DFT results

Task: estimate the ωB97M-V/SMD//B3LYP-D4 result for aqueous-phase Si–Cl cleavage through NH3 attack on a Si(SiH3)3–Cl cluster representing silicon after halogen etching (associative pathway, 3 additional explicit waters, etchant concentration 1 mol/L) (remark: this method missed its lab check; no saddle was found, so a constrained structure stands in for it).
Answer: free energy of the second transition state (Si–Cl bond breaking) relative to the isolated reactants at 25 °C 46.8 kJ mol⁻¹

Q: What does r2SCAN+rVV10 give for a single adatom of Co on the Ta(110) substrate capped with one pseudomorphic Mo layer (remark: the added element's arrangement is assumed)?
A: The energy change on exchange with a surface atom is 0.491 eV.

Task: estimate the transition-state theory with Eckart tunneling on r2SCAN-D4//ωB97X-D3(BJ) result for the vapor-phase ligand metathesis of Rh(CH2CHCH2)3 with Al(CH3)3 giving Rh(CH2CHCH2)2(CH3) and Al(CH2CHCH2)(CH3)2 (remark: not checked against measurements; part of the path wasn't followed, so the barrier may be higher; a lower saddle may exist).
Answer: log10(k∞/cm³ molecule⁻¹ s⁻¹) at 100 °C -25.5, log10(k∞/cm³ molecule⁻¹ s⁻¹) at 200 °C -23.6, log10(k∞/cm³ molecule⁻¹ s⁻¹) at 300 °C -22.3 and log10(k∞/cm³ molecule⁻¹ s⁻¹) at 400 °C -21.4

Task: estimate the LC-ωPBE-D3(BJ)/SMD//B3LYP-D4 result for the wet chemical oxidation of the Ga-As bond in GaAs (cluster model Ga(OH)2(H2O)-AsH2) by aqueous H2O2 (additional explicit waters: none, etchant: 1 mol/L, oxidation mechanism: stepwise) (remark: this method missed its lab check; B3LYP-D4 and ωB97M-V disagree, so the saddle may be misplaced; the metal has fewer neighbors than in many solids, so may react far more easily than its film; the metal may hold too few waters; ωB97M-V's barriers on metals are below measured ones).
Answer: effective activation Gibbs energy at 25 °C (maximum rise above the lowest preceding minimum, reactants included) 145.8 kJ mol⁻¹ and log10 of the per-bond transition state theory rate in s⁻¹ at 25 °C in 1 M etchant -12.8

Q: What does ωB97M-V//ωB97X-D3(BJ) give for gaseous PtMe(cod) (name: (1,5-cyclooctadiene)(methyl)platinum) (remark: not checked against measurements)?
A: The ionisation energy (vertical) is 6.22 eV, the adiabatic ionization energy is 5.91 eV, the VEA is 0.42 eV, the adiabatic electron affinity including structural rearrangement of the anion is 1.18 eV and the anion vertical detachment energy (after anion rearrangement) is 1.88 eV.

Task: estimate the RPBE//r2SCAN+rVV10 result for the reaction MoO2Cl2 → MoOCl2* + O* (dissociative adsorption) on bare Ir(111) (1.02 nm² cell) (remark: r2SCAN+rVV10 missed its lab check on barriers; a lower path may exist).
Answer: transition-state energy relative to the adsorbed state 0.15 eV, transition-state energy relative to the separated reactants 0.83 eV, reverse reaction barrier 0.32 eV and overall kinetic barrier (largest cumulative energy climb between any state and a later one) 0.83 eV

Q: What does DD-PBE0 on HSE06 geometries give for the Ru interstitial in monoclinic hafnium oxide (charge +1, spin 1/2, about Ci symmetry, nucleus: Hf with 7 O at 2.04 to 2.24 Å, 7.03 Å from the atom with the most spin, mean of 2 alike) (remark: hardly checked against measurements for such a metal; the isotropic part lacks core polarization)?
A: The isotropic hyperfine coupling constant of ¹⁷⁷Hf is 1.41 MHz and the dipolar ¹⁷⁷Hf hyperfine coupling constant T (A∥ = a_iso + 2T) is 0.06 MHz.

Q: What does rev-vdW-DF2 give for the reaction SiBrN(CH3)2* → SiN(CH3)2* + Br* on Si-terminated tetragonal MoSi2(112)?
A: The silicon-bromine distance in the activated complex (bond being broken) is 2.50 angstrom, the absolute value of the transition-state imaginary frequency, frozen slab is 50 1/cm, the net Bader charge on the adsorbate in the activated complex is -0.57 e and the ZPE correction to Ea,fwd is -0.02 eV.

Q: What does ωB97M-V//ωB97X-D3(BJ) give for gaseous VCl3(SMe)⁻ (anion of: trichloro(methanethiolato)vanadium)?
A: The GS spin multiplicity is 3.

Task: estimate the HSE06 hybrid DFT result for Cr on In's site in bixbyite In2O3 (Ia-3) (in its lowest form at each charge) (remark: the supercell may bias an open shell's anisotropy; not checked against measurements).
Answer: minimum dE_f/dε over defect orientations for biaxial tensile strain in the (001) plane, q = +2, EF at the VBM 50 meV/%, max. slope of formation energy vs. (001) biaxial tensile strain across orientational variants of the defect, q = +2, EF = VBM 86 meV/%, strain derivative of the defect formation energy for uniaxial stress along [110] (tensile strain positive), charge state +2, EF at the VBM, minimum over defect orientations 2 meV/% and max. dE_f/dε over orientations (uniaxial stress ∥ [110], tensile ε > 0, q = +2, EF = E_VBM) 32 meV/%

Task: estimate the rev-vdW-DF2 result for AlH(CH3) on CH3-covered, Al-terminated θ-CuAl2(001) (CH3 coverage 6.8 nm⁻²) (supercell area of 1.46 nm²) (remark: the surface itself rearranges; the layer rearranges into a higher form than its reference, and a lower one may exist).
Answer: q_ads (Bader) 0.15 e, ΔΦ (after minus before adsorption) -0.02 eV and highest-frequency harmonic mode of the adsorbate 3029 1/cm

Task: estimate the r2SCAN+rVV10 result for an adatom of Ti on the S face on free-standing monolayer MoSSe (Janus 2H).
Answer: q at EF = E_VBM + Eg/2 0.00 e

Task: estimate the RPBE//rev-vdW-DF2 result for CH2CCCH(a) → CH2CC(a) + CH(a) on the rhodium (211) surface.
Answer: Ea from the adsorbed reactant 1.19 eV

Task: estimate the HSE06 hybrid DFT result for an O vacancy near the interface of SiO2 on 4H-SiC(1-100) (1.2 Å into the amorphous SiO2 from interface 2, at a site bonded to 2 Si) (remark: one site in one model; a metastable level; this method missed its lab check).
Answer: (+1/0) charge transition level above the a-SiO2 VBM 2.53 eV and energy from the +1/0 transition level up to the amorphous SiO2 CBM 4.94 eV

Q: What does r2SCAN meta-GGA give for an O atom (bonded to 4 In; 3.64 Å from the defect) at an O vacancy holding one H (charge +1; as H on metal; the missing O was bonded to 2 In and 2 Zn; nearest metals Zn at 1.7 Å, In at 2.5 Å, In at 2.7 Å, Zn at 2.8 Å and Ga at 3.1 Å) in amorphous In-Ga-Zn-O (In:Ga:Zn = 5:1:3) (remark: such values missed their lab check; a learned potential made the glass; includes a lasting rearrangement of the glass; the sign means little, as η is near 1)?
A: The ¹⁷O NMR quadrupolar coupling parameter C_Q is 1.18 MHz and the asymmetry ηQ of the quadrupole coupling tensor is 0.92.

Task: estimate the r2SCAN meta-GGA result for P on O's site in MgO (Fm-3m) (in its lowest form at each charge) (remark: not checked against measurements).
Answer: elastic dipole P at charge -1, Fermi level at the valence band maximum, with Pij = P δij (positive for expansion of the host) 25.8 eV

Q: What does binary-encounter-Bethe (BEB) theory on Hartree-Fock orbitals with an ωB97M-V threshold give for gaseous In(O)Me (name: methyloxoindium) (remark: not checked against measurements)?
A: The total electron-impact ionization cross section at 10 eV is 0.347 Å², the total electron-impact ionization cross section at 12 eV is 0.989 Å², the total electron-impact ionization cross section at 15 eV is 2.02 Å², the total electron-impact ionization cross section at 20 eV is 3.84 Å², the total electron-impact ionization cross section at 30 eV is 6.28 Å² and the total electron-impact ionization cross section at 50 eV is 8.61 Å².

Task: estimate the LAK result for CsCl-type ruthenium monosilicide (relaxed using the r2SCAN functional).
Answer: vF (Fermi-surface average) 12.1 ×10⁵ m/s

Task: estimate the rev-vdW-DF2 on r2SCAN+rVV10 geometries result for one CO molecule in amorphous SiBCN with 8% H (modelled as Si28B24N54C8H10) (remark: not checked against measurements; the glass is a bond-switching model; for the intact gas, which may also react with the glass; in some cells counted from a lower form of the glass).
Answer: E_sol (most stable site, vs. free gas, < 0 if bound, median of 5 cells) -0.40 eV

Q: What does HSE06 on r2SCAN geometries give for one Sr interstitial in FSG (SiOF) with 7% F (midgap Fermi level) (remark: not checked against measurements; the glass is a bond-switching model)?
A: The minimum-energy charge state q is 2 e.

Q: What does HSE06 on r2SCAN geometries give for a Zn atom (bonded to 4 O; 4.00 Å from the defect) at an O vacancy holding one H (charge -1; as H on metal; the missing O was bonded to 1 In and 3 Zn; nearest metals Ga at 1.5 Å, In at 1.8 Å, Zn at 2.5 Å, Zn at 2.6 Å and Zn at 3.3 Å) in amorphous In-Ga-Zn-O (In:Ga:Zn = 1:1:4) (remark: such values missed their lab check; a learned potential made the glass; metals trap two of the electrons, and in HSE06 such forms are almost never as stable as charge +1)?
A: The C_Q(⁶⁷Zn) is 16.3 MHz.

Q: What does HSE06 hybrid DFT give for zirconium monochloride (ZrCl) (No. 166) (relaxed using the r2SCAN functional) (remark: without dispersion, so weakly bound layers or chains may lie too far apart; the lattice has imaginary phonons at 295 K in one or more functionals)?
A: The a-axis ρ₀λ figure of merit in the constant-mean-free-path approximation is 96.8 ×10⁻¹⁶ Ω m², the ρ₀λ product along c (constant mean free path approximation) is 3790 ×10⁻¹⁶ Ω m² and the product of bulk resistivity and electron mean free path ρ0λ (constant λ, conductivity averaged over directions) is 143 ×10⁻¹⁶ Ω m².

Task: estimate the optB88-vdW//rev-vdW-DF2 result for an overlayer of N(CH3)3 on Al-terminated Al3Ti(110) (supercell area of 1.4 nm²) (remark: not checked against measurements; at best metastable in rev-vdW-DF2).
Answer: mean adsorption energy (per adsorbate, negative for favorable adsorption) at a surface density of 2.9 nm⁻² -0.86 eV

Q: What does PBE0-D3(BJ)//ωB97X-D3(BJ) give for gaseous Nb(NH2)2⁻ (triplet, anion of: diamidoniobium)?
A: The electronic spin-state splitting E_quintet − E_triplet is 0.05 eV.